Simulation summary

At the DFT (PBE) level, AlCo [P2_13] shows a frequency of the lowest Γ-point optical mode (negative values denote imaginary frequencies) of 138.2 cm-1.
According to MACE-MPA-0 (machine-learned potential), Ag2TaNbO6 [R3] has an atomic volume of 12.7 Å³/atom.